crystal & symmetry & case & functional & remark & result \\
\hline
L12 TiAl$_{3}$ & Pm$\bar{3}$m & aluminum vacancy (V$_{\mathrm{Al}}$) diffusion, path: the easiest & r2SCAN on a learned potential's paths & - & migration barrier 1.04 eV \\
wurtzite GaN & - & gallium-vacancy-assisted migration of gallium-site hafnium, q=-2 & HSE06 hybrid DFT & - & migration barrier (within the (0 0 1) plane) 2.58 eV; top of the highest hop in which the guest moves 2.06 eV \\
Al1 Pd2 Sr2 & Fdd2 & diffusion of interstitial palladium, path: the easiest & r2SCAN on a learned potential's paths & - & migration barrier 1.20 eV \\
zinc-blende BN & - & diffusion of interstitial helium, q=0 & CCSD(T) embedded in RPA+ & this method missed its lab check & migration barrier (in all three dimensions) 2.44 eV \\
anatase TiO$_{2}$ & - & diffusion of interstitial copper, q=+1 & RPA+ on r2SCAN's orbitals & this method missed its lab check & migration barrier (in all three dimensions) 0.61 eV \\
corundum Al$_{2}$O$_{3}$ & - & diffusion of interstitial zirconium, q=+4 & RPA+ on r2SCAN's orbitals & 2 of the search's elastic bands or relaxations gave no result, which could hide a lower path; this method missed its lab check & migration barrier (in all three dimensions) 4.42 eV \\
orthorhombic YF$_{3}$ & - & diffusion of interstitial hydrogen, q=+1 & r2SCAN meta-GGA & this method missed its lab check & migration barrier (within the (0 1 0) plane) 0.41 eV \\
zinc-blende ZnTe & - & diffusion of interstitial arsenic, q=+1 & HSE06 hybrid DFT & this method missed its lab check & migration barrier (in all three dimensions) 0.77 eV \\
zinc-blende ZnS & - & diffusion of interstitial tantalum, q=+2, unpaired electrons: 3 & r2SCAN meta-GGA & If the spin changes on the way, to 1 unpaired electrons, the barrier in r2SCAN could be as low as 1.21 eV; If the spin changes on the way, to 1 unpaired electrons, the barrier in HSE06 could be as low as 1.48 eV; this method missed its lab check & migration barrier (in all three dimensions) 1.49 eV \\
Ga2 Tb1 & P6/mmm & gallium vacancy (V$_{\mathrm{Ga}}$) diffusion, path: the easiest & r2SCAN on a learned potential's paths & - & migration barrier 0.48 eV \\
α-quartz GeO$_{2}$ & - & diffusion of interstitial tungsten, q=+2 & r2SCAN meta-GGA & r2SCAN's barrier changed by +0.51 eV from the smaller supercell to the larger, so it may not be converged in the cell's size; In r2SCAN a form with the displaced host atom further from the guest, or the host further rearranged, lies up to 0.1 eV below the lowest compact form; this method missed its lab check & migration barrier (along [0 0 1]) 1.77 eV \\
rutile SnO$_{2}$ & - & oxygen-vacancy-assisted migration of oxygen-site chlorine, q=+3 & RPA+ on r2SCAN's orbitals & this method missed its lab check & migration barrier (in all three dimensions) 1.85 eV \\
zinc-blende BAs & - & diffusion of interstitial gold, q=+1 & CCSD(T) embedded in RPA+ & The region's orbitals weren't clearly set apart from the rest in both structures, so the two regions may not be alike; this method missed its lab check & migration barrier (in all three dimensions) 0.64 eV \\
rock-salt MgO & - & diffusion of interstitial boron, q=-1, unpaired electrons: 2 & HSE06 hybrid DFT & - & migration barrier (in all three dimensions) 3.10 eV \\
β-Ga$_{2}$O$_{3}$ & - & diffusion of interstitial nickel, q=+1, unpaired electrons: 1 & HSE06 hybrid DFT & this method missed its lab check & migration barrier (along [0 1 0]) 0.08 eV \\
CuAs2O4 & P42/mbc & Cu migration by the vacancy mechanism, charge: 2, path: the easiest & HSE06 on a learned potential's paths & - & migration barrier 1.02 eV \\